First-principles data

r²SCAN+D3(BJ) run on Pt3S4Te2 [C2/m] finished: lattice constant a = 6.373 Å, lattice constant b = 11.08 Å, lattice constant c = 5.594 Å
hybrid DFT (HSE06) run on Li3RuO4 [P2/c], F_O (next to 5 Li and 1 Ru), substituted fraction x = 1/16 finished: lattice constant a = 5.108 Å, lattice constant b = 5.828 Å, lattice constant c = 5.095 Å, mean distance from the doped site to its 6 nearest neighbours = 2.110 Å, change in volume per atom = 0.250 %